Q: What does HSE06 on r2SCAN+rVV10 geometries give for Sc/H co-substituted tetragonal HfO₂ of space group P42/nmc, with Sc on 6.25% of cation sites and H on 3.12% of anion sites (fully relaxed, single Hf₃₀Sc₂O₆₂H₂ SQS) (remark: not checked against measurements)?
A: The energy of the highest filled state with respect to the polar Pca2_1 phase's, with the anions as the alignment reference is 0.14 eV and the lowest unoccupied level relative to that of the polar Pca21 phase, aligned at the anions is 0.23 eV.

Q: What does HSE06 on r2SCAN+rVV10 geometries give for Si/Ce co-doped tetragonal HfO₂ (P42/nmc) with 3.12% Si and 3.12% Ce on the cation sites (fully relaxed, single Hf₃₀SiCeO₆₄ SQS) (remark: not checked against measurements; the tetragonal cell is distorted, and is tetragonal only on average)?
A: The energy of the highest filled state with respect to the polar Pca2_1 phase's, with the anions as the alignment reference is -0.10 eV and the lowest unoccupied level relative to that of the polar Pca21 phase, aligned at the anions is 0.00 eV.

Task: estimate the HSE06 on r2SCAN+rVV10 geometries result for strontium and niobium co-doped Hf₀.₅Zr₀.₅O₂, antipolar orthorhombic phase (Pbca), at 6.25% and 12.5% of cation sites, respectively (fully relaxed, single Hf₁₃Zr₁₃Nb₄Sr₂O₆₄ SQS) (remark: not checked against measurements).
Answer: energy of the highest filled state with respect to the polar Pca2_1 phase's, with the anions as the alignment reference 0.36 eV and lowest unoccupied level relative to that of the polar Pca21 phase, aligned at the anions -0.15 eV

Task: estimate the HSE06 on r2SCAN+rVV10 geometries result for (Y, H)-codoped ZrO₂ in the antipolar Pbca structure (6.25% cation and 3.12% anion substitution, respectively) (fully relaxed, single Zr₃₀Y₂O₆₂H₂ SQS) (remark: not checked against measurements).
Answer: energy of the highest filled state with respect to the polar Pca2_1 phase's, with the anions as the alignment reference -0.08 eV and lowest unoccupied level relative to that of the polar Pca21 phase, aligned at the anions -0.18 eV

Q: What does HSE06 on r2SCAN+rVV10 geometries give for non-polar orthorhombic HfO₂ (space group Pbcn) co-doped with 9.38 cat.% Sc and 9.38 cat.% P (fully relaxed, single Hf₂₆Sc₃P₃O₆₄ SQS) (remark: not checked against measurements)?
A: The energy of the highest filled state with respect to the polar Pca2_1 phase's, with the anions as the alignment reference is -0.49 eV and the lowest unoccupied level relative to that of the polar Pca21 phase, aligned at the anions is -0.58 eV.

Task: estimate the HSE06 on r2SCAN+rVV10 geometries result for antipolar orthorhombic (Pbca) Hf0.5Zr0.5O2 with N on 1.56% of the anion sites and F on 1.56% of the anion sites (fully relaxed, single Hf₁₆Zr₁₆O₆₂NF SQS) (remark: not checked against measurements).
Answer: energy of the highest filled state with respect to the polar Pca2_1 phase's, with the anions as the alignment reference 0.10 eV and lowest unoccupied level relative to that of the polar Pca21 phase, aligned at the anions -0.17 eV